First-principles data

Formula & System & Method & Remark & Surface energy [J/m2] \\
\hline
AlB2-type YB$_{2}$ & (11-20)-oriented surface, 11.5 Å film & PBE & doubtful: it includes the strain energy of another functional's geometry & 2.02 \\